Computed values

## PtAlF6 (space group C2/m)
rVV10 results
energy of formation: -2.32 eV/atom

## CaAuZn3 (space group I4mm)
r²SCAN results
lowest optical phonon at the zone centre (negative if imaginary): 68.06 cm⁻¹